First-principles data

GdRh4B4 (space group P42/nmc)
functional: r2SCAN
plasma frequency: 3.54 eV
rms electron group velocity at E_F: 3.35 ×10⁵ m/s
ρ_0λ product: 14.6 ×10⁻¹⁶ Ω m²
lowest free-carrier plasma energy: 2.96 eV
highest plasma frequency ω_p in any direction: 3.80 eV
ρ × λ (best axis): 13.1 ×10⁻¹⁶ Ω m²